Computed values

tetragonal Pt2Si was studied in PBEsol, where its density of states within about 0.4 eV of the Fermi energy equals 0.264 states/eV per atom.
A S atom occupying a Sb lattice site (S_{Sb}) (next to 4 Ga) in In2Ga2PSb3 (R3m) (S doping level: 8.33%) was studied in vdW-DF-cx, where its density of states within about 0.4 eV of the Fermi energy equals 0.105 states/eV per atom.
Within revTPSS, an O atom occupying a C lattice site (O_{C}) (next to 2 Hf and 4 Zr) in HfZrC2 (P4/mmm) (O doping level: 6.25%) is found to have a density of states within about 0.4 eV of the Fermi energy of 0.175 states/eV per atom.
Within PBE, Sn2SiGe3 (P3m1) is found to have a density of states within about 0.4 eV of the Fermi energy of 0.083 states/eV per atom.
Within PBEsol, δ′-Ti2N (I4_1/amd) is found to have a density of states within about 0.4 eV of the Fermi energy of 0.464 states/eV per atom.
Within r²SCAN, a neutral Ga vacancy (V_{Ga}) in BaPtZnGa (R3m) (32 atoms per supercell) is found to have a density of states within about 0.4 eV of the Fermi energy of 0.486 states/eV per atom.
Within r²SCAN, a neutral Al vacancy in Nb6AlGa (Pm-3) (32-atom cell) is found to have a density of states within about 0.4 eV of the Fermi energy of 1.199 states/eV per atom.
Within PBEsol, a Si atom occupying a N lattice site (Si_{N}) (site 2 of 3) in B4N3P (Cm) (site fraction 1/15) is found to have a density of states within about 0.4 eV of the Fermi energy of 0.082 states/eV per atom.
Within PBEsol, InGaSe2 (P4/mmm) is found to have a density of states within about 0.4 eV of the Fermi energy of 0.381 states/eV per atom.
Within r²SCAN, a neutral In vacancy (V_{In}) in AuCu3-type YIn3 (Pm-3m) (32 atoms per supercell) is found to have a density of states within about 0.4 eV of the Fermi energy of 0.388 states/eV per atom.
Within r²SCAN, BaTiGe (P4/nmm) (under -1.6% of biaxial strain in the (001) plane) is found to have a density of states within about 0.4 eV of the Fermi energy of 1.054 states/eV per atom.
Within TPSS, W3Ta3B2P2 (Amm2) is found to have a density of states within about 0.4 eV of the Fermi energy of 0.507 states/eV per atom.